First-principles data

formula	symmetry	case	theory	relative volume variation [%]
rhombohedral Hf3Ti4N7 (hafnium titanium nitride)	R-3m	at 8 gigapascals	DFT-PBE	-2.789
trigonal HfW2CN2	P3m1	at 3 gigapascals	DFT-r2SCAN	-0.900
Mg3ZnO4	P4/mmm	at 20 GPa	DFT-PBEsol	-9.252
trigonal In2GaAlN4 (indium gallium aluminum nitride)	P3m1	at 3 gigapascals	DFT-PBE	-1.971
La2ScAlO6	P4/mmm	at 3 GPa	DFT (LDA)	-1.437
Cs4Au6S5	P31m	at 0.5 GPa	DFT-r2SCAN	-3.382
hexagonal Rh5B4 (rhodium boride)	P6_3/mmc	at 15 gigapascals	DFT-r2SCAN	-4.855
hexagonal GaAl2BN4	P-6m2	at 3 gigapascals	PBE+D3(BJ)	-7.267
tetragonal Cu2NI	I-4m2	at 6 gigapascals	DFT (LDA)	-5.663
HfTiV4H8	I-4	at 8 GPa	DFT-r2SCAN	-4.069
rhombohedral CuZnSn2O6 (copper zinc tin oxide)	R3	at 8 gigapascals	DFT-PBE	-4.892
rhombohedral MgAl2SnO6 (magnesium aluminum tin oxide)	R32	at 8 gigapascals	DFT-r2SCAN	-3.755